Simulation summary

- monoclinic IrMn5 (C2/m, #12): MACE-MPA-0 (machine-learned potential) (remark: not the ground state) ΔH_f -0.10 eV atom⁻¹
- orthorhombic AlWO4 (Cmmm, #65), +2% biaxial strain parallel to (001): r2SCAN+SOC density of states N(E) averaged over approximately E_F ± 0.2 eV 0.178 states/eV per atom
- orthorhombic Li2KAs (Pmmn, #59): GGA-PBEsol highest Γ-point phonon frequency of the simulation cell 441.1 cm-1
- ZnAl2SnAs4 (I-42m): PET-OMAD-S (machine-learned potential) lowest Γ-point phonon frequency excluding acoustic modes (imaginary reported as negative) 72.37 cm-1
- trigonal Zn2Sn2S3Se (P3m1, #156): DFT-LDA cell volume per atom 24.8 Å^3/atom
- monoclinic Ta3Nb2 (C2/m, #12): SevenNet-0 (machine-learned potential) (remark: without LO-TO splitting) top zone-centre optical mode 139 cm-1
- MgCdZn2Te4 (I-42m): PET-MAD-S 1.6+D3(BJ) (machine-learned potential) cell volume per atom 30.7 Å^3/atom
- monoclinic Y4S2TeSeH4 (C2/m, #12), at the lattice parameters of La4S2TeSeH4: GGA-PBEsol computed smallest valence-to-conduction band gap at the same k-point 1.521 eV
- monoclinic CuRh2Ir2 (Cm, #8): HSE bulk elastic modulus 296 GPa
- rhombohedral AuLi3Se2 (R-3c, #167): MACE-MPA-0 (machine-learned potential) ΔH_f -0.95 eV atom⁻¹
- triclinic Ga4Se7S (P1, #1): PET-OMAD-S (machine-learned potential) bulk elastic modulus 25 GPa
- ScLiO2 (R-3m): GGA-PBEsol average electron effective mass 0.56 m_0